First-principles data

An I substitutional on Se in Cd₄SSe₂Te (No. 121) (on 1 of 8 sublattice sites) was studied in MACE-MPA-0+D3(BJ) (machine-learned potential), where its substitutional energy equals 0.28 eV.

Within HSE06 hybrid DFT, an Au substitutional on Cu (5-fold site) in La₂PdCu₃Zn₄ (No. 115) (on 1 of 12 sublattice sites) (remark: doubtful: it relaxed to a cell whose proportions differ from the given one's by over 8%) is found to have a substitutional energy of -0.90 eV.

Within DFT-LDA, Sb substituting for Se in Cd4AsSe2I (I-42m) (1 in 8) (remark: doubtful: it includes the strain energy of another functional's geometry) is found to have a substitutional energy of 2.05 eV.

Within DFT (PBEsol), a N substitutional on C in Nb₄ZnAlC₂ (No. 187) (on 1 of 8 sublattice sites) is found to have a substitutional energy of -1.04 eV.